Computed values

| compound | symmetry | case | theory | remark | result |
|---|---|---|---|---|---|
| CoNi$_{7}$Si$_{4}$ | P$\bar{3}$m1 | at 5 GPa | r²SCAN | - | density of states within about 0.4 eV of the Fermi energy 0.521 states/eV per atom |
| Ge$_{3}$PbSi$_{2}$ | Cm | - | RPBE | - | density of states within about 0.4 eV of the Fermi energy 0.084 states/eV per atom |
| HfZr2NbO8 | Pmm2 | (001) plane strained biaxially by +2% | SCAN | doubtful | density of states within about 0.4 eV of the Fermi energy 0.247 states/eV per atom |
| Co$_{12}$MoNb$_{3}$ | P4/mmm | +2% biaxial strain in the (001) plane, other dimensions held | GGA-PBE | - | density of states within about 0.4 eV of the Fermi energy 1.083 states/eV per atom; average in-plane stress (tensile positive) 9.896 GPa |
| Ba$_{3}$FeN$_{3}$ | P6$_{3}$/m | -1.5% biaxial strain in the (0001) plane | GGA-PBEsol | - | density of states within about 0.4 eV of the Fermi energy 0.339 states/eV per atom; maximum site-projected spin moment 1.434 μB; E(ε) − E(0) 2.693 meV per atom; average in-plane stress (tensile positive) -1.373 GPa |
| AgAl$_{8}$CuNi$_{2}$Pt$_{4}$ | Imm2 | - | GGA-PBE | - | density of states within about 0.4 eV of the Fermi energy 0.294 states/eV per atom |
| Ge$_{3}$Pt$_{8}$Si$_{5}$ | Pm | +1% biaxial strain in the (001) plane, other dimensions held | GGA-PBEsol | - | density of states within about 0.4 eV of the Fermi energy 0.259 states/eV per atom; E(ε) − E(0) 3.604 meV per atom; average in-plane stress (tensile positive) 3.821 GPa |
| CdMn$_{5}$Se | P4/mmm | - | GGA-PBEsol | - | density of states within about 0.4 eV of the Fermi energy 0.819 states/eV per atom; maximum site-projected spin moment 3.168 μB |
| HfO$_{4}$W | C2/m | - | r²SCAN | - | density of states within about 0.4 eV of the Fermi energy 0.307 states/eV per atom |
| Hf$_{2}$N$_{7}$Zr$_{5}$ | R$\bar{3}$m | -2.25% biaxial strain in the (0001) plane | GGA-PBEsol | - | density of states within about 0.4 eV of the Fermi energy 0.319 states/eV per atom |
| Eu$_{4}$HgS$_{6}$Sn | P$\bar{3}$m1 | - | GGA-PBE | - | density of states within about 0.4 eV of the Fermi energy 1.046 states/eV per atom; spin polarization near the Fermi level 76.61 %; maximum site-projected spin moment 6.711 μB |
| N$_{3}$Ti$_{2}$Zr | P$\bar{3}$m1 | P-3m1 order with 33% unlike pairs | GGA-PBEsol | - | density of states within about 0.4 eV of the Fermi energy 0.368 states/eV per atom |
| Al$_{5}$As$_{5}$GaP | P3m1 | -2.25% biaxial strain in the (0001) plane | r²SCAN | - | density of states within about 0.4 eV of the Fermi energy 0.250 states/eV per atom |
| Al$_{4}$C$_{5}$HfZr | R3m | - | GGA-PBE | - | density of states within about 0.4 eV of the Fermi energy 0.156 states/eV per atom |
| GaMg$_{10}$Tl | C2 | - | r²SCAN | - | density of states within about 0.4 eV of the Fermi energy 0.348 states/eV per atom |
| Pt5Pd2NiSi8 | Pm | -1.2% uniaxial strain along [010] | GGA-PBE | - | density of states within about 0.4 eV of the Fermi energy 0.285 states/eV per atom; E(ε) − E(0) 0.939 meV per atom; σ$_{uniaxial}$ (tensile > 0) -1.605 GPa |